{"compound": "gaseous Cr(C6H6)(CO)2", "system": "name: (benzene)dicarbonylchromium", "method": "ωB97M-V without VV10//ωB97X-D3(BJ)", "remark": "a ground state's spin is unsure", "permanent dipole moment (PDM) [D]": 3.11}
{"compound": "gaseous Li4Rb4(OtBu)8", "system": "from the crystal with space group P21, 2 formula units per primitive cell", "method": "rev-vdW-DF2", "magnitude of the molecular dipole [D]": 0.00, "⟨Li–O⟩ [angstrom]": 1.894, "⟨Rb–O⟩ [angstrom]": 2.903, "mean d(Li···Li), bridged [angstrom]": 2.449, "mean bridged Li-Rb distance [Å]": 3.216, "mean d(Rb···Rb), bridged [angstrom]": 4.070}
{"compound": "gaseous IrH(acac)2", "system": "acac: acetylacetonate", "method": "ωB97X-D3(BJ)", "electric dipole magnitude [D]": 0.65}
{"compound": "gaseous CF3C(O)CHC(CF3)OSiH2SiH3", "method": "ωB97X-D3(BJ)", "electric dipole magnitude [D]": 0.72}
{"compound": "gaseous Y(OAc)3", "system": "name: tris(acetato)yttrium", "method": "ωB97M-V without VV10//ωB97X-D3(BJ)", "permanent dipole moment (PDM) [D]": 0.05}
{"compound": "gaseous NbH3CpI", "method": "ωB97X-D3(BJ)", "electric dipole magnitude [D]": 3.84}
{"compound": "gaseous CoCl2(CO)3", "method": "ωB97X-D3(BJ)", "electric dipole magnitude [D]": 1.91}
{"compound": "gaseous Rh(OH)Cl2", "method": "ωB97X-D3(BJ)", "remark": "a ground state's spin is unsure", "electric dipole magnitude [D]": 1.83}
{"compound": "gaseous Mo(NH2NH)Cp2Cl", "method": "ωB97X-D3(BJ)", "electric dipole magnitude [D]": 4.23}
{"compound": "gaseous WOCl3F", "method": "ωB97X-D3(BJ)", "electric dipole magnitude [D]": 0.60}
{"compound": "gaseous Mo(CH2CHCHCH2)2(SiH2Cl)Cl", "method": "ωB97X-D3(BJ)", "electric dipole magnitude [D]": 4.85}
{"compound": "gaseous Si(OMe)3(dmp)", "system": "name: (3-dimethylaminopropyl)trimethoxysilane", "method": "ωB97M-V without VV10//ωB97X-D3(BJ)", "permanent dipole moment (PDM) [D]": 0.39}